Simulation summary

We ran RPBE//rev-vdW-DF2 on CH3NH2 on the Si-terminated (111) surface of NiSi2 (remark: the same calculation in rev-vdW-DF2 missed its lab check on binding energies) and found that its adsorption free energy in the harmonic approximation at 200 °C and 10 Pa is 0.76 eV, its adsorption free energy in the harmonic approximation at 300 °C and 10 Pa is 1.00 eV and its adsorption free energy in the harmonic approximation at 400 °C and 10 Pa is 1.24 eV.
We ran r2SCAN+rVV10//rev-vdW-DF2 on adsorbed SiO on Ir(211) (remark: the same calculation in rev-vdW-DF2 missed its lab check on binding energies) and found that its adsorption free energy in the harmonic approximation at 200 °C and 10 Pa is -3.45 eV, its adsorption free energy in the harmonic approximation at 300 °C and 10 Pa is -3.19 eV and its adsorption free energy in the harmonic approximation at 400 °C and 10 Pa is -2.94 eV.
We ran rev-vdW-DF2 on SiFI3 adsorbate on Ni-terminated δ-Ni2Si(100) (lattice axes b < a < c) (remark: this method missed its lab check on binding energies) and found that its adsorption free energy in the harmonic approximation at 200 °C and 10 Pa is -0.42 eV, its adsorption free energy in the harmonic approximation at 300 °C and 10 Pa is -0.15 eV and its adsorption free energy in the harmonic approximation at 400 °C and 10 Pa is 0.12 eV.
When CH2CCCCH2(ads) on CoSi2(110) with Co/Si termination is calculated with rev-vdW-DF2 (remark: this method missed its lab check on binding energies), the adsorption free energy in the harmonic approximation at 200 °C and 10 Pa is -1.77 eV, the adsorption free energy in the harmonic approximation at 300 °C and 10 Pa is -1.45 eV and the adsorption free energy in the harmonic approximation at 400 °C and 10 Pa is -1.14 eV.
We ran RPBE//rev-vdW-DF2 on the cyclic adsorbate cyclo[C(CH2)CHCHCHCH] on a Rh(211) slab (remark: the same calculation in rev-vdW-DF2 missed its lab check on binding energies) and found that its adsorption free energy in the harmonic approximation at 200 °C and 10 Pa is -0.66 eV, its adsorption free energy in the harmonic approximation at 300 °C and 10 Pa is -0.37 eV and its adsorption free energy in the harmonic approximation at 400 °C and 10 Pa is -0.09 eV.
When atomic F adsorbed on Ru(0001) is calculated with optB88-vdW//rev-vdW-DF2 (remark: the same calculation in rev-vdW-DF2 missed its lab check on binding energies), the adsorption free energy in the harmonic approximation at 200 °C and 10 Pa is -3.26 eV, the adsorption free energy in the harmonic approximation at 300 °C and 10 Pa is -3.06 eV and the adsorption free energy in the harmonic approximation at 400 °C and 10 Pa is -2.86 eV.
When Al(C2H5)Cl2 on the Al-terminated (110) surface of Al3Ti is calculated with r2SCAN+rVV10//rev-vdW-DF2 (remark: the same calculation in rev-vdW-DF2 missed its lab check on binding energies), the adsorption free energy in the harmonic approximation at 200 °C and 10 Pa is -0.57 eV, the adsorption free energy in the harmonic approximation at 300 °C and 10 Pa is -0.30 eV and the adsorption free energy in the harmonic approximation at 400 °C and 10 Pa is -0.03 eV.
We ran rev-vdW-DF2 on I_ad on the Co/Si-terminated (100) facet of CoSi (remark: this method missed its lab check on binding energies) and found that its adsorption free energy in the harmonic approximation at 200 °C and 10 Pa is -1.72 eV, its adsorption free energy in the harmonic approximation at 300 °C and 10 Pa is -1.52 eV and its adsorption free energy in the harmonic approximation at 400 °C and 10 Pa is -1.32 eV.
When surface-bound Al(2,4-pentanedionate)Cl2 on IrAl (110), Al/Ir-terminated (acac: acetylacetonate) is calculated with optB88-vdW//rev-vdW-DF2 (remark: the same calculation in rev-vdW-DF2 missed its lab check on binding energies; some starts fell apart, so it may be short-lived), the adsorption free energy in the harmonic approximation at 200 °C and 10 Pa is -0.15 eV, the adsorption free energy in the harmonic approximation at 300 °C and 10 Pa is 0.19 eV and the adsorption free energy in the harmonic approximation at 400 °C and 10 Pa is 0.53 eV.
We ran r2SCAN+rVV10//rev-vdW-DF2 on CH3C(CH2)CH3 adsorbed on Al/Sc-terminated Al3Sc(111) (remark: the same calculation in rev-vdW-DF2 missed its lab check on binding energies) and found that its adsorption free energy in the harmonic approximation at 200 °C and 10 Pa is 0.50 eV, its adsorption free energy in the harmonic approximation at 300 °C and 10 Pa is 0.74 eV and its adsorption free energy in the harmonic approximation at 400 °C and 10 Pa is 0.97 eV.
When SiH4 adsorbed on Si-terminated MnP-type RhSi(011) (axes b < a < c) is calculated with optB88-vdW//rev-vdW-DF2 (remark: the same calculation in rev-vdW-DF2 missed its lab check on binding energies), the adsorption free energy in the harmonic approximation at 200 °C and 10 Pa is 0.70 eV, the adsorption free energy in the harmonic approximation at 300 °C and 10 Pa is 0.92 eV and the adsorption free energy in the harmonic approximation at 400 °C and 10 Pa is 1.13 eV.
We ran optB88-vdW//rev-vdW-DF2 on SiClF3 adsorbed on Si-terminated Mo5Si3(110) (remark: the same calculation in rev-vdW-DF2 missed its lab check on binding energies) and found that its adsorption free energy in the harmonic approximation at 200 °C and 10 Pa is 0.80 eV, its adsorption free energy in the harmonic approximation at 300 °C and 10 Pa is 1.02 eV and its adsorption free energy in the harmonic approximation at 400 °C and 10 Pa is 1.25 eV.
We ran rev-vdW-DF2 on MoF4 adsorbed on Mo(321) (remark: this method missed its lab check on binding energies; some starts fell apart, so it may be short-lived) and found that its adsorption free energy in the harmonic approximation at 200 °C and 10 Pa is -3.73 eV, its adsorption free energy in the harmonic approximation at 300 °C and 10 Pa is -3.43 eV and its adsorption free energy in the harmonic approximation at 400 °C and 10 Pa is -3.12 eV.
We ran RPBE//rev-vdW-DF2 on CH2CCHCCH on the Al-terminated (100) surface of RuAl (remark: the same calculation in rev-vdW-DF2 missed its lab check on binding energies) and found that its adsorption free energy in the harmonic approximation at 200 °C and 10 Pa is -0.24 eV, its adsorption free energy in the harmonic approximation at 300 °C and 10 Pa is 0.09 eV and its adsorption free energy in the harmonic approximation at 400 °C and 10 Pa is 0.41 eV.
We ran optB88-vdW//rev-vdW-DF2 on N2/RuSi(110) (CsCl-type, Ru/Si-terminated) (remark: the same calculation in rev-vdW-DF2 missed its lab check on binding energies) and found that its adsorption free energy in the harmonic approximation at 200 °C and 10 Pa is 0.58 eV, its adsorption free energy in the harmonic approximation at 300 °C and 10 Pa is 0.80 eV and its adsorption free energy in the harmonic approximation at 400 °C and 10 Pa is 1.02 eV.
We ran optB88-vdW//rev-vdW-DF2 on AlH2(acac) adsorbed on Al-terminated θ-CuAl2(001) (acac: acetylacetonate) (remark: the same calculation in rev-vdW-DF2 missed its lab check on binding energies; the surface itself rearranges) and found that its adsorption free energy in the harmonic approximation at 200 °C and 10 Pa is -0.88 eV, its adsorption free energy in the harmonic approximation at 300 °C and 10 Pa is -0.56 eV and its adsorption free energy in the harmonic approximation at 400 °C and 10 Pa is -0.24 eV.